According to PBEsol on HSE06 geometries, Cl replacing O next to an Al vacancy defect in α-Al2O3 (R-3c, rhombohedral) (charge +1, spin 1/2, about C1 symmetry, nucleus: Al with 6 O at 1.80 to 1.98 Å, 1.92 Å from the atom with the most spin) (remark: the ground state is unsure; the sign means little, as η is near 1) has a quadrupole coupling eQVzz/h of ²⁷Al of 5.63 MHz.